[r²SCAN] rhombohedral ZnTe6O13 (R-3): optical dielectric constant calculated with r2SCAN = 4.91
[Meep, on r2SCAN] hexagonal CaGa2 (P63/mmc): wire-grid polarizer extinction ratio at 365 nm = 30.1 dB, optical transmission through the wire-grid polarizer (WGP) at 365 nm = 70 %
[r2SCAN+rVV10] orthorhombic silicon monotelluride (SiTe) (Cmc21): compression modulus = 28 GPa
[PBEsol] B1 barium monotelluride: magnetic moment per atom = 0.00 μB per atom
[r²SCAN] hexagonal InTi3N2 (P63/mmc), spin-orbit: if heavy: ρ_ph(300 K) along the best-conducting direction (r2SCAN, SOC-corrected where applicable) = 74.82 μΩ cm, resistivity along the most resistive direction divided by that along the least resistive (r²SCAN, any spin-orbit correction included) = 1.05, Ziman resistivity ρ_e-ph at T = 77 K (r²SCAN plus SOC correction, if any) = 5.62 μΩ cm, temperature coefficient of the phonon-limited resistivity at 300 K (r2SCAN, with any spin-orbit correction) = 0.448 % per K, Drude relaxation time at 300 K (r2SCAN, with any spin-orbit correction) = 8.0 fs, ω_p (r2SCAN + SOC correction, if any) = 2.82 eV
[r²SCAN] monoclinic Co3Ni5 (P2/m): maximum on-site magnetic moment = 2.02 μB, saturation magnetization = 1.26 T, spin polarization ratio at the Fermi energy (absolute value) = 69 %, energy change from FM to the most stable non-FM ordering = 79 meV per magnetic atom
[G0W0 from r2SCAN] MgAl (P4/mmm): G0W0 quasiparticle lifetime of electrons 2 eV above the Fermi level = 9.8 fs, hot-electron inelastic mean free path at 2 eV calculated with G0W0 = 13.8 nm, hot-electron inelastic mean free path at 5 eV calculated with G0W0 = 3.2 nm, quasihole lifetime at 2 eV from one-shot GW = 7.7 fs, G0W0 hole inelastic mean free path at 2 eV = 9.3 nm
[r2SCAN+rVV10] tetragonal BiIn3Te2 (I4/mmm) (remark: without scattering by electrons; metallic, and in good metals electrons carry most of the heat; the lattice part leaves out scattering by electrons, so may be too high): electronic thermal conductivity at 300 K from the Wiedemann–Franz law (r2SCAN) = 30.00 W/m-K, phononic thermal conductivity κ_ph parallel to the crystallographic a axis at 300 K from the BTE at the r2SCAN level = 2.81 W/m-K, b-axis lattice thermal conductivity at 300 K from the Boltzmann transport equation with r2SCAN = 2.81 W/m-K, κ_L,c(300 K) from DFT (r2SCAN) + phonon BTE = 1.10 W/m-K, average lattice thermal conductivity κ_L at 300 K without isotope scattering (Boltzmann transport equation, r2SCAN) = 2.24 W/m-K, lattice thermal conductivity along the most conductive direction at 300 K (BTE, r2SCAN) = 2.81 W/m-K